With RPBE, we obtain for C at the (112̄1)[11̄00] symmetric tilt boundary in hexagonal close-packed Ru (areal solute density 1.19 atoms/nm²) (remark: the same calculation in r2SCAN missed its lab check) a segregation energy from its most stable site in bulk Ru (negative if bound) (most stable site) of -0.30 eV.